Simulation summary

Fe-Co-Ni compound Fe2CoNi [P4/mmm], (110)-oriented surface, slab thickness = 8.1 Å by DFT (PBE) -> net magnetic moment 1.97 μB/atom
ZrO2 [Pca21], (100) surface, 5.2 Å film by DFT (r2SCAN) -> ionization energy 7.67 eV
RbO (rubidium oxide) [Immm], (100)-oriented surface, slab thickness = 6.2 Å by TPSS -> ionization energy 1.99 eV
MgMn6Al2GaAs3 [P-6m2] by DFT (LDA) (remark: doubtful: it includes the strain energy of another functional's geometry) -> energy of mixing from MgMn6Ga3As3 and MgMn6Al3As3 in the P-6m2 structure 0.890 meV/atom
In3AlPAs3 [P3m1], neutral In vacancy (site 1 of 3), 32-atom supercell by LAK (remark: doubtful) -> net spin moment of the cell 1.095 μB
rock salt CsBr by DFT (LDA) -> volume 43.3 Å³/atom
CoPd [Pmmm] by PET-OMat-S (machine-learned potential) -> formation energy 0.03 eV/atom
Hf2CN [P-1], Mo-for-Hf substitution (next to 2 C and 4 N), 1 out of 16 by DFT (PBEsol) -> substitution energy 2.88 eV
InAs (indium arsenide) [P3m1], neutral interstitial H, 36-atom supercell, referenced to the pure elements by PBEsol+D3 (remark: doubtful: it includes the strain energy of another functional's geometry) -> formation energy 0.89 eV
NbWS3Te [P3m1], P substituting for S (site 2 of 3), 1 in 12 by PBE+D3(BJ) (remark: doubtful) -> density of states within about 0.4 eV of the Fermi level 0.507 states/eV per atom
Al3InGa4Sb8 [P1] by DFT (r2SCAN) (remark: doubtful: it includes the strain energy of another functional's geometry) -> energy of mixing from InGaSb2 and AlGaSb2 in the Cm structure 2.080 meV/atom
α-quartz SiO2, (0001)-oriented surface, slab thickness = 16.3 Å by rigid-ion Morse (force field) -> surface energy 2.59 J/m2; vs experiment: SiO2 (quartz, P3121): mean surface energy = 0.78 J/m² (powder)